Sc$_2$HfAuN (P4/mmm, tetragonal) by DFT (r2SCAN) → heat of formation -1.23 eV/atom
RaCaGe (P4/nmm, tetragonal) by DFT (r2SCAN) → heat of formation -0.65 eV/atom
K$_2$RaMnV$_2$O$_8$ (P$\bar{3}$m1, trigonal) by r2SCAN+U → heat of formation -2.59 eV/atom
TaMnCoIr (Pmmm, orthorhombic) by DFT (r2SCAN) → heat of formation -0.38 eV/atom
Rb$_3$BaAc$_2$O$_6$ (C2/m, monoclinic) by DFT (r2SCAN) → heat of formation -2.43 eV/atom
ReCO$_4$N$_3$H$_6$ (P$\bar{1}$, triclinic) by r2SCAN+rVV10 → heat of formation -0.86 eV/atom
MnNi$_6$Rh$_5$ (Immm, orthorhombic) by DFT (r2SCAN) → heat of formation -0.03 eV/atom
CsPtS$_2$ (Cmcm, orthorhombic) by r2SCAN+rVV10 → heat of formation -0.76 eV/atom
Sr$_3$GeBr$_2$ (Immm, orthorhombic) by r2SCAN+rVV10 → heat of formation -1.56 eV/atom
Al5P3Se3 (Pmm2) by DFT (r2SCAN) → heat of formation -0.86 eV/atom
Tl$_3$Cd$_2$I$_7$ (Pbam, orthorhombic) by r2SCAN+rVV10 → heat of formation -0.72 eV/atom
C20H24F6N6O2Si (P-1) by r2SCAN+rVV10 → heat of formation -0.56 eV/atom
Y$_5$BTe$_2$ (Pbam, orthorhombic) by r2SCAN+rVV10 → heat of formation -0.88 eV/atom
Mg$_8$Pd$_2$Ag (C2/m, monoclinic) by DFT (r2SCAN) → heat of formation -0.33 eV/atom
ordered Hf$_{0.5}$Zr$_{0.5}$ (P$\bar{6}$m2, hexagonal) by DFT (r2SCAN) → heat of formation 0.01 eV/atom
SrP$_{15}$ (P$\bar{1}$, triclinic) by r2SCAN+rVV10 → heat of formation -0.18 eV/atom
KLiSnSe$_2$ (C2/m, monoclinic) by r2SCAN+rVV10 → heat of formation -1.02 eV/atom
CaAg2(CO3)2 (R-3) by DFT (r2SCAN) → heat of formation -1.54 eV/atom
Ag$_2$FeSn$_3$Se$_8$ (R$\bar{3}$m, rhombohedral) by DFT (r2SCAN) → heat of formation -0.36 eV/atom
Tl$_3$NpBr$_2$F$_6$ (P$\bar{3}$m1, trigonal) by DFT (r2SCAN) → heat of formation -2.46 eV/atom
LiScNiSi (F-43m) by DFT (r2SCAN) → heat of formation -0.66 eV/atom
Mg$_2$Pd$_3$Au$_3$ (Pmmm, orthorhombic) by DFT (r2SCAN) → heat of formation -0.55 eV/atom
Cs$_2$Ag$_2$PbF$_6$ (C2/m, monoclinic) by DFT (r2SCAN) → heat of formation -2.13 eV/atom
HfTi7N8 (Fm-3m) by DFT (r2SCAN) → heat of formation -1.92 eV/atom